Simulation summary

Nb3AlC2 (P6_3/mmc, hexagonal), Zr as a dilute alloying solute by r2SCAN meta-GGA → heat of solution of Zr -0.99 eV, heat of solution of Zr at saturation 0.11 eV, change of volume by one atom of Zr 3.8 Å³